Calculated properties

At the LDA level, tetragonal Al2CS (I-42d) shows a calculated E_g^dir of 1.580 eV.
According to r2SCAN, orthorhombic MgRhZn (Imma) has a ρ of 6.835 g/cm^3, a mean NN distance of 2.604 Å, a unit-cell edge length a of 4.914 Å, a lattice parameter b of 5.622 Å, a lattice parameter c of 6.775 Å and an average distance from the Rh site to its 12 nearest neighbors of 2.774 Å.
At the BLYP level, rhombohedral SrNiAuZn (R3m) (remark: without LO-TO splitting) shows a highest phonon wavenumber at q = 0 (without LO–TO splitting) of 195 cm⁻¹.
According to PBEsol, rhombohedral ZrPtSi2 (R-3m) has an electron-phonon resistivity at 300 K of 20.6 μΩ-cm.
According to r2SCAN, trigonal Li2SnN2 (P-3m1) has a volume of 10.0 Å3/atom.
According to r2SCAN, NiSi2 (Pnnm) (on the lattice of PtSi2) has a calculated VBM–CBM gap of 0.00 eV.
At the optB88-vdW level, orthorhombic ordered Na2AuP0.5Sb0.5 (Amm2) shows a volume of 23.7 Å3/atom.
At the rVV10 level, trigonal W2TiMoTe8 (P3m1) shows a bulk elastic modulus of 38 GPa.
According to r2SCAN, rhombohedral Sn2Cd3SSe4 (R3m) has an electronic DOS in a window of about ±0.2 eV centered on the Fermi energy of 0.044 states/eV per atom.
According to PBEsol, monoclinic InAl3Ga2N6 (Cm) (remark: without LO-TO splitting) has a highest phonon wavenumber at q = 0 (without LO–TO splitting) of 737 cm⁻¹.
According to SCAN+rVV10, orthorhombic ordered Cd0.4Hg0.6S0.6Se0.4 (Imm2) (under biaxial strain of +2.4% in the (001) plane) has a calculated VBM–CBM gap of 0.00 eV.
At the PBEsol level, rhombohedral ordered Rb2S0.5Se0.5 (R-3m) shows an orientationally averaged refractive index in the long-wavelength limit of 1.828 and a signed birefringence (n_ε − n_ω) of -0.001.
According to r2SCAN, trigonal BaLuO6Cl (P312) has a CBM effective mass of 0.61 mₑ.
At the HISS level, monoclinic ordered Ba0.5Sr0.5Au2 (C2/m) shows a volume of 27.4 Å3/atom.
According to r2SCAN, SnGe5Pb2 (R3m) (remark: without LO-TO splitting) has a highest phonon wavenumber at q = 0 (without LO–TO splitting) of 284 cm⁻¹.
At the r2SCAN level, orthorhombic Ga2AlP3 (Cmc21) shows a volume of 20.4 Å3/atom.
According to r²SCAN+D3(BJ), monoclinic PtCl3I (C2/m) (under biaxial strain of -2.4% in the (001) plane) has a strain energy of 4.923 meV/atom and an average in-plane stress (tensile positive) of -1.394 GPa.
According to optB86b-vdW, tetragonal MnFeNi4Cu2N2 (I4/mmm) (remark: not the ground state; doubtful: it includes the strain energy of another functional's geometry) has a heat of formation of -0.09 eV atom⁻¹.
According to vdW-DF3-opt1, Re2S3Se (Pm) has an electronic DOS in a window of about ±0.2 eV centered on the Fermi energy of 0.279 states/eV per atom.
According to LDA, Al3PSb2 (P3m1) has a volume of 25.4 Å3/atom.
At the MACE-MPA-0 (machine-learned potential) level, rhombohedral ordered Mg0.5Zn0.5O (R-3m) shows a relative energy vs. the P4/mmm polymorph of 8.24 meV/atom.
At the r2SCAN level, TiTaVC2 (C2) shows an electronic DOS in a window of about ±0.4 eV centered on the Fermi energy of 0.447 states/eV per atom, a maximum phonon frequency at Γ (simulation cell) of 812.4 cm⁻¹ and a mixing energy relative to TiTa2C2 and TiV2C2 in the Immm structure of 35.55 meV/atom.
According to MACE-MPA-0 (machine-learned potential), rhombohedral CdGa2SiO6 (R3) has a VRH shear modulus G of 66.12 GPa, a Hill-averaged Young's modulus of 176.5 GPa, a single-crystal elastic constant C11 of 321.4 GPa, a single-crystal elastic constant C12 of 166.7 GPa, a single-crystal elastic constant C13 of 94.37 GPa and a single-crystal elastic constant C33 of 272.9 GPa.
At the BEEF-vdW level, CdPt3O6 (Cmmm) (remark: doubtful: it includes the strain energy of another functional's geometry) shows a heat of formation of -0.68 eV atom⁻¹.